crystal & symmetry & theory & net spin moment [Bohr magnetons per atom] \\
\hline
BaPd2PbAs & I4/mmm & r2SCAN & 0.00 \\
Ca6N & P-3m1 & r2SCAN+rVV10 & 0.04 \\
monoclinic xenon(IV) fluoride & P2_1/c, monoclinic & r2SCAN+D4 & 0.00 \\
trigonal PtSeS & P3m1, trigonal & r2SCAN & 0.00 \\